Calculated properties

crystal & case & theory & remark & C_Q(¹⁷O) [MHz] \\
\hline
InGaZnO4 with an amorphous structure & O atom (bonded to 1 In and 2 Ga; 3.62 Å from the defect) at an O vacancy holding one H (charge -1; as H on metal; the missing O was bonded to 3 In and 1 Zn; nearest metals Zn at 1.6 Å, In at 2.0 Å, In at 2.3 Å, In at 2.5 Å and Ga at 3.6 Å) & HSE06 on r2SCAN geometries & such values missed their lab check; a learned potential made the glass; metals trap two of the electrons, and in HSE06 such forms are almost never as stable as charge +1 & 5.84 \\